Crystal	Symmetry	Functional	Electron Fröhlich coupling constant α	Electron Fröhlich polaron binding energy E_pol [meV]	Dimensionless Fröhlich parameter α (holes)	Large hole polaron binding energy [meV]	Average LO phonon energy [meV]	High-frequency dielectric constant ε∞ used in the polaron model
HgCrO4	Cmcm	DFT-r2SCAN	3.40	145.3	2.92	119.6	39	4.66